Compound & Case & Functional & Remark & Transition-state H–Cl distance (reacting atoms) [Å] & Shorter reacting Zr-O distance at the transition state [Å] & max of the two reacting Zr-O distances at the TS [Å] & Transition-state O–H distance (reacting atoms) [Å] & Transition-state Zr–Cl distance (reacting atoms) [Å] \\
\hline
amorphous HfO₂ surface with an OH density of 6.7 nm⁻² & reaction O-H* + ZrCl4 → O-ZrCl3* + HCl at a full inhibitor layer of aniline (bound by aniline + OH* → C6H6N* + H2O; 4.2 per nm²), 1.19 nm² cell & r²SCAN+rVV10 & one patch of a glass that a learned potential made & 1.45 & 2.11 & 2.21 & 1.32 & 3.36 \\